Calculated properties

We ran LAK on r²SCAN geometries on an In atom (bonded to 5 O at 2.10 to 2.22 Å) in a-In–Ga–Zn–O with cation ratio In:Ga:Zn = 4:1:1 (quenched structure 6, no defects) (remark: such values missed their lab check, which had only other elements; a learned potential made the glass) and found that its ¹¹⁵In NQCC (C_Q) is 301 MHz.
When an In atom (bonded to 5 O; 3.62 Å from the defect) at an O vacancy holding two H (charge 0; as two H on metals; the missing O was bonded to 2 In and 1 Ga; nearest metals Ga at 1.9 Å, In at 2.0 Å, In at 2.1 Å, In at 3.4 Å and In at 3.8 Å) in non-crystalline In-Ga oxide of metal composition In:Ga = 2:1 is calculated with HSE06 on r²SCAN geometries (remark: such values missed their lab check, which had only other elements; a learned potential made the glass; the structure isn't a minimum in HSE06; includes a lasting rearrangement of the glass), the ¹¹⁵In NQCC (C_Q) is 294 MHz.
When an In atom (bonded to 5 O; to 6 O without the defect; 3.09 Å from the defect) at interstitial H (charge -1; as a hydroxyl; nearest metals Ga at 2.3 Å, Ga at 2.5 Å, In at 2.6 Å, In at 3.1 Å and In at 3.2 Å) in a-In–Ga–Zn–O with cation ratio In:Ga:Zn = 3:2:1 is calculated with LAK on r²SCAN geometries (remark: such values missed their lab check, which had only other elements; a learned potential made the glass; metals trap two of the electrons, and in HSE06 such forms are almost never as stable as charge +1; includes a lasting rearrangement of the glass), the ¹¹⁵In NQCC (C_Q) is -345 MHz.
We ran LAK on r²SCAN geometries on an In atom (bonded to 5 O; 3.56 Å from the defect) at interstitial H (charge -1; as H on metal; nearest metals In at 1.8 Å, In at 2.0 Å, Ga at 3.2 Å, Zn at 3.3 Å and Ga at 3.5 Å) in a-In–Ga–Zn–O with cation ratio In:Ga:Zn = 3:1:1 (remark: such values missed their lab check, which had only other elements; a learned potential made the glass; usually not the lowest form at this charge) and found that its ¹¹⁵In NQCC (C_Q) is 230 MHz.
We ran r2SCAN on an In atom (bonded to 5 O; 3.85 Å from the defect) at interstitial H (charge +1; as a hydroxyl; nearest metals In at 2.6 Å, In at 2.6 Å, In at 2.6 Å, In at 2.7 Å and Zn at 2.8 Å) in non-crystalline In-Zn oxide of metal composition In:Zn = 2:1 (remark: such values missed their lab check, which had only other elements; a learned potential made the glass; includes a lasting rearrangement of the glass) and found that its ¹¹⁵In NQCC (C_Q) is 189 MHz and its electric field gradient asymmetry parameter is 0.81.
We ran r2SCAN on an In atom (bonded to 4 O; 2.81 Å from the defect) at interstitial H (charge +1; as a hydroxyl; nearest metals Zn at 2.3 Å, Zn at 2.4 Å, In at 2.6 Å, In at 2.8 Å and In at 2.9 Å) in non-crystalline In-Zn oxide of metal composition In:Zn = 1:3 (remark: such values missed their lab check, which had only other elements; a learned potential made the glass) and found that its ¹¹⁵In NQCC (C_Q) is 283 MHz and its electric field gradient asymmetry parameter is 0.48.
When an In atom (bonded to 5 O; 3.73 Å from the defect) at an O vacancy (charge +2; the missing O was bonded to 1 In and 2 Ga; nearest metals In at 2.4 Å, Ga at 2.9 Å, In at 3.3 Å, Ga at 3.4 Å and Ga at 3.5 Å) in non-crystalline In-Ga oxide of metal composition In:Ga = 1:1 is calculated with r2SCAN (remark: such values missed their lab check, which had only other elements; a learned potential made the glass; includes a lasting rearrangement of the glass; the sign means little, as η is near 1), the ¹¹⁵In NQCC (C_Q) is -107 MHz and the electric field gradient asymmetry parameter is 0.94.
When an In atom (bonded to 6 O at 2.10 to 2.27 Å) in a-In–Ga–Zn–O with cation ratio In:Ga:Zn = 5:1:6 (quenched structure 6, no defects) is calculated with LAK on r²SCAN geometries (remark: such values missed their lab check, which had only other elements; a learned potential made the glass), the ¹¹⁵In NQCC (C_Q) is -63 MHz.
When an In atom (with a share of the trapped electrons; neighbours O at 2.15, 2.16, 2.26 and 2.28 Å; nearest metal In at 3.10 Å; 4.09 Å from the defect) at interstitial H (charge -1; as a hydroxyl; nearest metals In at 2.7 Å, In at 2.8 Å, Zn at 2.9 Å, In at 3.2 Å and In at 3.3 Å) in a-In–Ga–Zn–O with cation ratio In:Ga:Zn = 10:1:1 is calculated with r2SCAN (remark: such values missed their lab check, which had only other elements; a learned potential made the glass; it may ionize in a larger cell; metals trap two of the electrons, and in HSE06 such forms are almost never as stable as charge +1), the ¹¹⁵In NQCC (C_Q) is -201 MHz and the electric field gradient asymmetry parameter is 0.50.
We ran r2SCAN on an In atom (bonded to 6 O; 2.47 Å from the defect) at interstitial H (charge -1; as a hydroxyl; nearest metals In at 2.5 Å, In at 2.5 Å, In at 2.5 Å, Ga at 2.9 Å and Ga at 3.1 Å) in non-crystalline In-Ga oxide of metal composition In:Ga = 1:2 (remark: such values missed their lab check, which had only other elements; a learned potential made the glass; metals trap two of the electrons, and in HSE06 such forms are almost never as stable as charge +1; includes a lasting rearrangement of the glass) and found that its ¹¹⁵In NQCC (C_Q) is 176 MHz and its electric field gradient asymmetry parameter is 0.88.
We ran LAK on r²SCAN geometries on an In atom (bonded to 5 O; 3.21 Å from the defect) at interstitial H (charge -1; as H on metal; nearest metals Zn at 1.6 Å, In at 1.9 Å, Zn at 2.2 Å, In at 3.2 Å and In at 3.2 Å) in non-crystalline In-Zn oxide of metal composition In:Zn = 1:1 (remark: such values missed their lab check, which had only other elements; a learned potential made the glass; usually not the lowest form at this charge; the sign means little, as η is near 1) and found that its ¹¹⁵In NQCC (C_Q) is -158 MHz.
When an In atom (with a share of the trapped electrons; neighbours O at 2.07, 2.22, 2.50 and 2.51 Å; nearest metal Zn at 2.54 Å; 1.91 Å from the defect) at an O vacancy with one H 2.5 Å away (charge -1; as H on metal; the missing O was bonded to 1 In and 2 Zn; the metals nearest to the vacant site are Zn at 1.2 Å, In at 1.9 Å, Zn at 2.8 Å, Ga at 3.1 Å and Ga at 3.4 Å) in low-density amorphous structure of InGaZnO4 at 5.24 grams per cubic centimetre is calculated with r2SCAN (remark: such values missed their lab check, which had only other elements; a learned potential made the glass; metals trap two of the electrons, and in HSE06 such forms are almost never as stable as charge +1), the ¹¹⁵In NQCC (C_Q) is -542 MHz and the electric field gradient asymmetry parameter is 0.65.
When an In atom (bonded to 6 O; 3.92 Å from the defect) at an O vacancy (charge +2; the missing O was bonded to 4 In; nearest metals In at 2.5 Å, In at 2.6 Å, In at 2.7 Å, In at 2.8 Å and Ga at 2.9 Å) in non-crystalline In-Ga oxide of metal composition In:Ga = 3:1 is calculated with LAK on r²SCAN geometries (remark: such values missed their lab check, which had only other elements; a learned potential made the glass), the ¹¹⁵In NQCC (C_Q) is 157 MHz.
We ran LAK on r²SCAN geometries on an In atom (bonded to 6 O at 2.10 to 2.22 Å) in In2O3 in the amorphous state (quenched structure 7, no defects) (remark: such values missed their lab check, which had only other elements; a learned potential made the glass) and found that its ¹¹⁵In NQCC (C_Q) is 132 MHz.
We ran r2SCAN on an In atom (bonded to 4 O; to 5 O without the defect; 3.75 Å from the defect) at an O vacancy (charge +2; the missing O was bonded to 1 In and 2 Ga; nearest metals In at 1.9 Å, Ga at 2.5 Å, Ga at 2.6 Å, Ga at 3.0 Å and Ga at 3.3 Å) in a-In–Ga–Zn–O with cation ratio In:Ga:Zn = 2:3:1 (remark: such values missed their lab check, which had only other elements; a learned potential made the glass) and found that its ¹¹⁵In NQCC (C_Q) is -253 MHz and its electric field gradient asymmetry parameter is 0.15.
When an In atom (bonded to 5 O; 3.49 Å from the defect) at two interstitial H from a split H2 (charge 0; as one H on metal and a hydroxyl; the metals nearest to either H are In at 1.8 Å, Zn at 2.3 Å, In at 2.6 Å, In at 2.8 Å and In at 3.2 Å) in amorphous In-Zn oxide (In:Zn = 5:1) is calculated with r2SCAN (remark: such values missed their lab check, which had only other elements; a learned potential made the glass), the ¹¹⁵In NQCC (C_Q) is 185 MHz and the electric field gradient asymmetry parameter is 0.53.